[TASK] InSiTe3, free-standing 2D crystal, +1.5% biaxial strain in its plane: electron affinity = 4.1 eV
[DFT (PBEsol)] CdSn5O6, free-standing 2D crystal, +1.6% biaxial strain in its plane (remark: doubtful): electron affinity = 3.1 eV